DFT results

| Formula | Space group | Method | Result |
|---|---|---|---|
| MgCu3Si4O12 | P2/m, No. 10 | r2SCAN+U | calculated density 3.71 g/cm3; formation energy with respect to competing phases 41 meV atom⁻¹ |
| Pd2InF7 | C2/c | r2SCAN meta-GGA | calculated density 5.03 g/cm3; formation energy with respect to competing phases 74 meV atom⁻¹; crystal binding energy relative to isolated atoms 3.57 eV atom⁻¹ |